HSE06+D3(BJ) run on AgCuO10S4 (space group P-1) finished: theoretical bandgap energy = 0.25 eV
HSE06 run on CaLi2In (space group Fm-3m) finished: theoretical bandgap energy = 0.00 eV
HSE06 run on ordered In0.8Al0.2As0.6Sb0.4 (space group R3m), -0.75% (0001) biaxial strain finished: theoretical bandgap energy = 0.00 eV
PBEsol+SOC run on AlGa3N2Sb2 (space group P3m1) finished: theoretical bandgap energy = 0.00 eV